Simulation summary

Task: estimate the EAM (force field) result for the (1 0 0) face of Ti-Pd compound TiPd3 in I4/mmm (film thickness 7.7 Å).
Answer: surface energy 1.6 J/m2